r2SCAN meta-GGA predicts that VWSi4 (C2/m, no. 12) has an a-axis length of 8.395 Å, a cell parameter along the b axis of 3.176 Å, a c of 6.319 Å, a mass per unit volume of 7.384 g/cm3, an average nearest-neighbor distance ⟨d_NN⟩ of 2.560 Å and a β angle of the conventional unit cell of 112.1 degrees.
r2SCAN meta-GGA gives KBiZr2O6 (C2/m) a ΔE_f of -2.7 eV/atom.
Measurements on Cu (Fm-3m) find a C44 of 75.6 GPa (single crystal, 293 K, adiabatic), a Poisson's ratio of 0.33 (fcc, approximate), a longitudinal speed of sound of 4560 m/s, or 4.56 km/s, a transverse speed of sound of 2325 m/s (293 K) and a Debye temperature of 343 K (low-temperature value). revPBE gives Cu (Fm-3m) a single-crystal elastic constant C44 of 71.92 GPa, a ν_VRH of 0.336, an aggregate compressional wave velocity V_P of 4.693 km/s, a polycrystalline shear wave velocity of 2.334 km/s and a Debye temperature (elastic) of 337.0 K.
DFT (PBE) predicts that CuZn5Te6 (P3m1, no. 156) has an average volume per atom of 29 Å³/atom.
optB88-vdW predicts that InGaS2 (R3m) has a lowest optical phonon frequency at Γ (imaginary shown as negative) of 51.23 cm⁻¹.
In the lab, CdGeAs2 (I-42d) shows a bulk modulus of 69.7 GPa. SevenNet-l3i5 (machine-learned potential) gives CdGeAs2 (Aem2, no. 39) an incompressibility of 48 GPa.
DFT (PBE) predicts that ordered Sc0.75In0.25N (Cmmm, no. 65) (uniaxial strain ∥ [001]: -1%) has an average volume per atom of 12 Å³/atom.
DFT (PBE) gives CrVSe2Te2 (P-6m2, no. 187) (under biaxial strain of -3% in the (0001) plane) a magnetization M of 0.1 μB per atom.